crystal & space group & case & theory & remark & result \\
\hline
rhombohedral InGaS2 & #160 & +0.5% uniaxial strain along [0001] & PET-OMat-S+D3(BJ) (machine-learned potential) & without LO-TO splitting & highest optical phonon frequency at Γ 330 cm^-1 \\
Mg3ZrAg4 & P4/mmm & - & DFT (LDA) & - & volume 17.7 Å³ per atom \\